{"formula": "Cd3 Mg1 O8 Pb2", "sg": "#166", "xc": "LDA", "energy of mixing from Cd2PbO4 and Mg2PbO4 in the Fd-3m structure [meV/atom]": 22.13}